DFT results

Compound; Symmetry; Method; Remark; Energy of formation [eV per atom]
hafnium ruthenium zinc germanide HfRu4Zn2Ge; P4/mmm, no. 123; rSCAN; -; -0.33
lithium strontium antimonide LiSrSb; P4/nmm, no. 129; r2SCAN; -; -1.13
HfZr2O6; Cm; r2SCAN; -; -3.65
L11 PtPd; -; PBEsol; -; -0.04
MgCdGe2BiAs3; P1; r2SCAN; doubtful: it includes the strain energy of another functional's geometry; -0.15
CaBaAsBr; R-3m, no. 166; r2SCAN; -; -1.86
MgCdSc8Zr2; I4/mmm; PET-MAD-S 1.6 (machine-learned potential); -; -0.02
intermetallic Ca2PdNiZn; Imm2, no. 44; PET-OMat-S (machine-learned potential); -; -0.47